Simulation summary

## V4AlC2P (11-20) in P-6m2, 7.4 Å thick
PBEsol results
calculated band-gap energy: 0.0 eV